Simulation summary

(100)-oriented MgNiF$_4$ surface in Cmmm, 9.9 Å film | DFT-PBE | mean distance to the nearest neighbour 1.979 Å | distance between the film's outermost nuclei 9.137 Å | shortest distance between two atoms 1.919 Å